Computed values

Task: estimate the r2SCAN+rVV10 result for an isolated Nb adatom at a close-packed step edge of Pt(100) (remark: the adatom is metastable, as it's lower once it enters or rearranges the surface).
Answer: distance to the nearest Pt atom (at the step's foot) 2.49 Å, Bader charge (at the step's foot) 1.56 e and magnitude of its Hirshfeld spin moment (at the step's foot) 0.00 μB